First-principles data

oxygen interstitial near the interface between monoclinic HfO$_2$(001) and amorphous SiO$_2$, 6.3 Å into the monoclinic HfO2 from interface 1, bonded to 3 Hf + 1 O at charge +2, bonded to 3 Hf at charge -2 / TASK (remark: one site in one model; the defect moves or rebonds away from this site; its depth differs with its charge; the same calculation in HSE06 missed its lab check) / transition level above valence band of monoclinic HfO2 (0/-2) 1.56 eV